DFT results

When PdSi3P2 (space group P1, #1) is calculated with HSE06 + spin-orbit coupling, the undoped carriers of each sign (300 K) is 7.5e+15 per cm³, the undoped carriers of each sign (600 K) is 8.3e+17 per cm³ and the undoped carriers of each sign (900 K) is 5.7e+18 per cm³. We ran HSE06 + spin-orbit coupling on Ag6SbAsS6 (space group R3) and found that its undoped carriers of each sign (900 K) is 1e+15 per cm³. When ordered Hg0.5Cd0.5S (space group Pna21, #33) is calculated with HSE06 + spin-orbit coupling, the undoped carriers of each sign (900 K) is 8.6e+15 per cm³. We ran r²SCAN + spin-orbit coupling on full-Heusler Fe2TiSi (remark: The undoped crystal's own electrons and holes change the coefficient by 10 μV/K or more up to 10¹⁸ per cm³ at 600 K and up to 10¹⁹ at 900 K, and the second set's often at heavier doping and lower temperature too. Those values hang on the gap, and on giving electrons and holes the same relaxation time) and found that its undoped carriers of each sign (600 K) is 2.3e+17 per cm³ and its undoped carriers of each sign (900 K) is 6.2e+18 per cm³. When FePSe (space group P21/c) is calculated with r²SCAN + spin-orbit coupling (remark: The undoped crystal's own electrons and holes change the coefficient by 10 μV/K or more up to 10¹⁸ per cm³ at 300 K, up to 10²⁰ at 600 K and up to 10²⁰ at 900 K, and the second set's often at heavier doping and lower temperature too. Those values, of which some even have their sign reversed, hang on the gap, and on giving electrons and holes the same relaxation time. r2SCAN usually makes a gap too narrow. HSE06 gives these bands a gap of 0.94 eV), the undoped carriers of each sign (300 K) is 2.4e+17 per cm³, the undoped carriers of each sign (600 K) is 1.3e+19 per cm³ and the undoped carriers of each sign (900 K) is 7.5e+19 per cm³. When SrBiCuOSe2 (space group P21/m, #11) is calculated with r²SCAN + spin-orbit coupling (remark: The undoped crystal's own electrons and holes change the coefficient by 10 μV/K or more up to 10¹⁸ per cm³ at 600 K and up to 10¹⁹ at 900 K, and the second set's often at heavier doping and lower temperature too. Those values, of which some even have their sign reversed, hang on the gap, and on giving electrons and holes the same relaxation time. r2SCAN usually makes a gap too narrow. HSE06 gives these bands a gap of 1.40 eV), the undoped carriers of each sign (600 K) is 7.9e+16 per cm³ and the undoped carriers of each sign (900 K) is 2.1e+18 per cm³. We ran HSE06 + spin-orbit coupling on ordered PtSe0.5S0.5 (space group P-4m2, #115) and found that its undoped carriers of each sign (900 K) is 3.8e+16 per cm³. When PtGeS (space group Pca21, #29) is calculated with HSE06 + spin-orbit coupling, the undoped carriers of each sign (900 K) is 1.8e+16 per cm³.